Simulation summary

When Ge5SSe3Te [R3m] (R3m order with 14% unlike pairs) is calculated with SevenNet-l3i5 (machine-learned potential), the total energy with respect to the R3m configuration with 29% unlike-atom pairs is -0.159 meV/atom.

We ran HSE06 on the lead cadmium tin telluride Pb3CdSnTe5 [R3m] (R3m order with 7% unlike pairs) (remark: doubtful: it includes the strain energy of another functional's geometry) and found that its total energy with respect to the R3m configuration with 29% unlike-atom pairs is 5.100 meV/atom.

When Al5P2AsSb2 [R3m] (R3m order with 21% unlike pairs) is calculated with PBEsol, the total energy with respect to the R3m configuration with 29% unlike-atom pairs is -0.255 meV/atom.